Computed values

dirubidium tetrachlorochromate [I4/mmm], (1 0 0) slab, 5.0 Å slab
functional: PBEsol+SOC
highest spin moment of any atom: 3.624 Bohr magnetons
largest absolute orbital contribution to an atom's magnetic moment: 0.038 Bohr magnetons